Simulation summary

BiInTe2 in R3m, no. 160; SevenNet-0 (machine-learned potential); ΔE_f: -0.28 eV atom⁻¹
NiTiZr2 in P4mm, no. 99, (110) facet, 8.7 Å thick layer; MACE-MPA-0 (machine-learned potential); E_surf: 1.48 J/m2
Cu4PtMg in F-43m, no. 216, Ag incorporated on the Mg sublattice (Ag_{Mg}), 1 out of 4; TM (remark: doubtful: the cell isn't fully relaxed); substitutional energy: 0.98 eV
chalcopyrite AlAgTe2, Sc incorporated on the Ag sublattice (Sc_{Ag}), 1 out of 10; hybrid DFT (HSE06) (remark: doubtful: a hybrid seldom loses a moment, so this one has probably kept a false state from its start); computed largest E_g near the Fermi energy: 1.058 eV; total spin magnetic moment of the cell: 0.000 μ_B; highest spin moment of any atom: 0.697 μ_B [observed: undoped AlAgTe2 (chalcopyrite, I-42d): band gap 2.27 eV (300 K)]
Fe2Si3 in P-3m1, no. 164, Al incorporated on the Fe sublattice (Al_{Fe}), 1 out of 18; TM (remark: doubtful: it includes the strain energy of another functional's geometry); substitutional energy: 1.16 eV
HfZr2Rh3 in Immm; hybrid DFT (HSE06); computed band gap: 0.00 eV
ZrOTe in P4/nmm, no. 129, isolated sheet, 2-layer; rVV10; electron effective mass m*: 1.06 m0
Sn2YMg in P4/mmm, no. 123, neutral Sn-on-Y antisite (Sn_{Y}), 32-atom supercell, referenced to the pure elements; hybrid DFT (HSE06) (remark: doubtful: it includes the strain energy of another functional's geometry); energy of formation: 2.70 eV
CrLa3O in Pm-3m, no. 221; DFT (PBEsol); atomic volume: 24.5 Å³ per atom
Zn2Na2RbCsS4 in C2, no. 5; DFT (LDA) (remark: doubtful: it includes the strain energy of another functional's geometry); E_mix (ref. CsNaZnS2 and RbNaZnS2, both C2/c): 0.933 meV/atom
MoKPO5Cl in P4/nmm, no. 129, (100) facet, 9.7 Å thick layer; rMS-RPBEl; ionization potential: 5.08 eV
Sc2BaS3 in P-3m1, no. 164, (11-20) facet, 9.5 Å thick layer; hybrid DFT (HSE06); computed band gap: 0.00 eV
AlRu4TaTi2 in R3m, no. 160, neutral Ta vacancy (V_{Ta}), 32-atom supercell, referenced to the pure elements; GAM (remark: doubtful: it includes the strain energy of another functional's geometry); energy of formation: 5.45 eV
AlCo2W in P4/mmm, no. 123, (110) facet, 9.6 Å thick layer; r2SCAN+rVV10; near-Fermi-level density of states (DOS, window half-width ≈ 0.2 eV): 0.707 states/eV per atom
InCuAgPd2 in R3m, no. 160, (11-20) facet, 4.3 Å thick layer; DFT (r2SCAN); workfunction: 4.39 eV
HgP2 in P43212, no. 96, (001) facet, 9.8 Å thick layer; DFT (r2SCAN); ionization potential: 4.92 eV
CuYSi in P-6m2, no. 187, (11-20) facet, 12.2 Å thick layer; DFT (r2SCAN); workfunction: 3.99 eV
CaRb2Cl2I2 in I4/mmm, no. 139; OFR2; electron effective mass m*: 0.36 m0
Pb3SeTe2 in C2/c, no. 15; DFT (PBEsol); ΔE_f: -0.41 eV atom⁻¹
CoInF6 in R-3, no. 148, neutral Co-on-In antisite (Co_{In}), simulation box of 32 atoms; r2SCAN+rVV10 (remark: doubtful: the cells may differ in a second way, such as a distortion that only some of them made, so their differences needn't come from the stated change); near-Fermi-level density of states (DOS, window half-width ≈ 0.4 eV): 0.211 states/eV per atom
Zn5Hg2S4Se3 in Cm, no. 8, neutral Hg-on-S antisite (Hg_{S}) (site 1 of 4), 42-atom supercell, referenced to the pure elements; DFT (PBEsol); energy of formation: 3.96 eV
Al3RhS6 in R-3, no. 148; rev-vdW-DF2 (remark: doubtful: it includes the strain energy of another functional's geometry); ΔE_f: -1.05 eV atom⁻¹
B4P2AsSb in R3m, no. 160, neutral Sb vacancy (V_{Sb}), 72-atom supercell, referenced to the pure elements; DFT (PBEsol); energy of formation: 2.58 eV
OsK2Br6 in C2/m, no. 12, (110) facet, 17.6 Å thick layer; DFT (PBEsol); E_surf: 0.07 J/m2
Mg4RhAg in P4/mmm, Cu substituting for Ag, 1 in 4; PET-OMat-S (machine-learned potential); substitutional energy: 0.34 eV
CuIrBa2O6 in I4/m, no. 87, neutral interstitial H atom (H_{i}), simulation box of 30 atoms; DFT (r2SCAN) (remark: not the ground state); near-Fermi-level density of states (DOS, window half-width ≈ 0.4 eV): 0.175 states/eV per atom; spin polarization around the Fermi energy: -53.30 %; total spin magnetic moment of the cell: 11 μ_B; highest spin moment of any atom: 1.280 μ_B
ScLaP2, (11-20)-cut slab, thickness: approx. 12 Å, indexing: ordered cell, substitution: Y for outermost La; hybrid DFT (HSE06); near-Fermi-level density of states (DOS, window half-width ≈ 0.2 eV): 0.108 states/eV per atom
Cs2InBiI6 in R-3; BEEF-vdW; directional harmonic mean hole mass ⟨1/m_h*⟩⁻¹: 0.139 m0
Cd3Ir4Si in Fmmm, no. 69; DFT (r2SCAN); near-Fermi-level density of states (DOS, window half-width ≈ 0.4 eV): 0.392 states/eV per atom
In6TiSc5 in Immm, no. 71, (001) facet, 19.9 Å thick layer; hybrid DFT (HSE06) (remark: doubtful: it includes the strain energy of another functional's geometry); E_surf: 1.06 J/m2
TiHf3S6Se2 in Cm, no. 8; HSE06+D3; computed band gap: 1.20 eV
MoRuIr6Co4 in P-1; DFT (PBEsol); near-Fermi-level density of states (DOS, window half-width ≈ 0.4 eV): 1.148 states/eV per atom; spin polarization around the Fermi energy: -9.38 %; G_H: 186.2 GPa; aggregate Young's modulus Y (VRH): 466.4 GPa; highest zone-center phonon frequency of the computed cell: 256.9 1/cm; highest spin moment of any atom: 0.877 μ_B